r2SCAN gives a neutral Si vacancy defect (site 3 of 5) in monoclinic Ge3PdPt7Si5 (Pm) (32-atom supercell) a density of electronic states g(E) within roughly 0.4 eV on either side of the Fermi level of 0.226 states/eV per atom.